tetragonal Pt6GaGe (I-42m, tetragonal), +0.8% (001) biaxial strain; HISS+SOC; theoretical band gap Eg: 0.00 eV